Computed values

Crystal, Symmetry, Method, E_form [eV per atom]
Sr3Mo2Al3, "Cmcm, No. 63", r2SCAN, -0.17
La2WO5, Pmmm, r2SCAN, -3.15